{"compound": "monoclinic ordered CoPSe0.5S0.5", "space_group": "#4", "method": "HSEsol", "calculated band-gap energy [eV]": 1.84}
{"compound": "tetragonal In2SbBi", "space_group": "#122", "method": "r2SCAN", "formation energy [eV atom⁻¹]": -0.16}
{"compound": "EuAl2GaSi", "space_group": "I4mm", "method": "LDA (VWN)", "net spin moment [Bohr magnetons per atom]": 1.37}
{"compound": "trigonal Ga2NAs", "space_group": "#156", "system": "+0.5% (11-20) biaxial strain", "method": "HSE06", "mean atomic volume [Å3/atom]": 16.7}
{"compound": "cubic Na2HgTe", "space_group": "#225", "method": "rMS-RPBEl", "conduction-band effective mass [m₀]": 0.23}
{"compound": "monoclinic ordered CuAlS1.5Te0.5", "space_group": "#5", "system": "+2.25% (100) biaxial strain", "method": "r2SCAN", "remark": "without LO-TO splitting", "highest phonon wavenumber at q = 0 (without LO–TO splitting) [cm-1]": 417}
{"compound": "Cu2HgZrSe2Te2", "space_group": "Fmm2", "system": "+2% biaxial strain in the (100) plane", "method": "r2SCAN", "mean atomic volume [Å3/atom]": 27.8}
{"compound": "trigonal ordered Hg0.375Cd0.625S0.625Se0.375", "space_group": "#156", "method": "sX-LDA", "calculated minimum direct energy gap [eV]": 0.541}
{"compound": "trigonal BeCd3SeTe3", "space_group": "#156", "method": "PBEsol", "elastic constant C13 [GPa]": 31.73, "elastic constant C33 [GPa]": 93.41, "elastic constant C44 [GPa]": 13.81, "Poisson's ratio (Voigt–Reuss–Hill average)": 0.341, "longitudinal sound velocity vl (polycrystalline) [km s⁻¹]": 3.462, "vt (polycrystal) [km s⁻¹]": 1.701}
{"compound": "CdI2-type SiS2", "system": "+1% uniaxial strain parallel to [11-20]", "method": "r²SCAN0", "calculated minimum direct energy gap [eV]": 3.842}
{"compound": "rhombohedral ordered Bi2S1.5Se0.5Te", "space_group": "#160", "method": "rVV10", "hole effective mass (harmonic mean over directions) [m₀]": 0.444}
{"compound": "hexagonal VRu3", "space_group": "#194", "method": "r²SCAN+SOC", "density of states N(E) averaged over approximately EF ± 0.2 eV [states/eV per atom]": 1.323}
{"compound": "Zr2N", "space_group": "P42/mnm", "method": "PBEsol", "formation energy [eV atom⁻¹]": -1.38}
{"compound": "orthorhombic Sc2CuGa3", "space_group": "#25", "method": "LDA", "density of states N(E) averaged over approximately EF ± 0.4 eV [states/eV per atom]": 0.545}
{"compound": "monoclinic BaTeF6", "space_group": "#12", "system": "at the lattice parameters of SrTeF6", "method": "HSE06", "remark": "doubtful: a control may not isolate what it is meant to, or may not be quite as described", "calculated minimum direct energy gap [eV]": 5.511}
{"compound": "Mg4Te3Se", "space_group": "Pm-3m", "method": "evGW0@r²SCAN", "calculated band-gap energy [eV]": 1.51}
{"compound": "B2 NiAl", "space_group": "#221", "method": "SCAN", "density of states N(E) averaged over approximately EF ± 0.2 eV [states/eV per atom]": 0.402, "mean carrier speed at the Fermi energy [10⁵ m/s]": 7.182}
{"compound": "tetragonal MnNi2CuN", "space_group": "#123", "method": "RPA@PBEsol", "remark": "not the ground state; doubtful: it includes the strain energy of another functional's geometry", "formation energy [eV atom⁻¹]": -0.08}
{"compound": "Si5Ge3Sn2", "space_group": "R3m", "system": "at 4 GPa", "method": "HSE06", "remark": "doubtful", "calculated minimum direct energy gap [eV]": 0.314}
{"compound": "orthorhombic Ag2SnSSe2", "space_group": "#36", "method": "PBEsol", "mean atomic volume [Å3/atom]": 25.7}
{"compound": "ilmenite-type MnNiO3", "space_group": "R-3", "system": "-3% biaxial strain in the (0001) plane", "method": "PET-OMat-S (machine-learned potential)", "mean atomic volume [Å3/atom]": 9.5}
{"compound": "rhombohedral Ta2Mn3Si", "space_group": "#166", "method": "r2SCAN", "net spin moment [Bohr magnetons per atom]": 0.67}
{"compound": "Ga2GeSe", "space_group": "I-42d", "system": "at 4 GPa", "method": "HSE06", "lowest optical phonon frequency at Γ (imaginary shown as negative) [cm-1]": 63.67}
{"compound": "cubic GaN", "system": "+0.75% uniaxial strain parallel to [111]", "method": "r2SCAN", "strain-induced change in total energy [meV per atom]": 0.723, "longitudinal stress in uniaxial tension (+) or compression (−) [GPa]": 2.860}